{"compound": "Fe₃RuSr₄O₁₂", "space_group": "P4/mmm", "system": "neutral Ru-on-Fe antisite defect (site 1 of 3), 40-site supercell, all Δμ = 0 relative to the elemental phases", "method": "optPBE-vdW", "remark": "doubtful: it includes the strain energy of another functional's geometry", "defect formation energy [eV]": 1.02}